Calculated properties

Formula  Space group  System  Method  Result
CuIn2AsS2  I-4m2  -  N12  V/N 23.1 Å³ per atom
orthorhombic ordered Ba3Sn0.5Ge0.5O  Pmma  2/2 superlattice  SOGGA  ΔHf -1.42 eV atom⁻¹
tetragonal Zr4NiCo  I422  -  MN12-L  density of states within about 0.4 eV of the Fermi energy 1.120 states/eV per atom
monoclinic Al2SeSCl2  Pm  -  GW (G0W0@HSE06)  calculated E_gap 5.81 eV